DFT results

Within DFT-r2SCAN, Sr3Si5 (Cmcm) is found to have a mean Bader basin volume V_Bader of Sr of 19.9 Å3 and a mean Bader basin volume V_Bader of Si of 27.3 Å3.
Within r²SCAN shifted to the HSE06 gap with spin–orbit coupling, Rb3Pb2Br3Cl4 (Imm2) is found to have an index of refraction along a at a wavelength of 589 nm of 2.40, a refractive index at 589 nm for light polarized along b of 2.04 and a refractive index n in the crystallographic c direction at λ = 589 nm of 2.04.
Within DFT-r2SCAN, LiBaYO3 (Cmcm) is found to have a band gap Eg neglecting spin-orbit coupling (r2SCAN) of 3.59 eV.
Ag2CoF5 (Pbam) was studied in r²SCAN+U+rVV10, where its C44 equals 23.0 GPa, its C55 equals 20.1 GPa and its C66 equals 18.3 GPa.
Within DFT-r2SCAN, La11In6Ge4 (I4/mmm) is found to have a net magnetization of 0.04 Bohr magnetons per atom.
Within DFT-r2SCAN, YAu2(SO4)4 (C2/m) is found to have a bulk elastic modulus of 45 GPa.
Ga4Al5 (Cmmm) was studied in DFT-r2SCAN, where its calculated energy gap equals 0.00 eV.
Within r²SCAN shifted to the HSE06 gap, HgTi(AsO4)2 (C2/m) is found to have a refractive index extrapolated to infinite wavelength of 1.89, an electronic part of the relative permittivity (εel) of 3.57, a refractive index at 589 nm of 1.93, a double refraction at long wavelengths of 0.107, a birefringence at a wavelength of 589 nm of 0.115 and an Abbe value of 27.
Within DFT-r2SCAN, Pt2AlSi (P21/m) is found to have a mean Bader basin volume V_Bader of Pt of 23.8 Å3, a mean Bader basin volume V_Bader of Al of 6.6 Å3 and a mean Bader basin volume V_Bader of Si of 10.3 Å3.
Ba2Pt6InSi (C2/m) was studied in DFT-r2SCAN, where its plasma energy ħω_p equals 2.96 eV, its root mean square (RMS) electron velocity on the Fermi surface equals 4.56 ×10⁵ m/s, its resistivity–mean free path product (ρλ) equals 28.5 ×10⁻¹⁶ Ω m², its minimum plasma energy ħω_p equals 2.27 eV, its plasma frequency along the direction where it is highest equals 3.45 eV and its resistivity–mean free path product along the best axis equals 23.7 ×10⁻¹⁶ Ω m².
Ni3RuB2 (C2/m) was studied in DFT-r2SCAN, where its mean Bader basin volume V_Bader of Ni equals 9.8 Å3, its mean Bader basin volume V_Bader of Ru equals 13.0 Å3 and its mean Bader basin volume V_Bader of B equals 6.8 Å3.
Ag2PO3F (C2/c) was studied in DFT-r2SCAN, where its C11 equals 84.9 GPa, its C12 equals 61.4 GPa, its C13 equals 46.9 GPa, its C22 equals 75.1 GPa, its C23 equals 41.3 GPa and its C33 equals 61.7 GPa.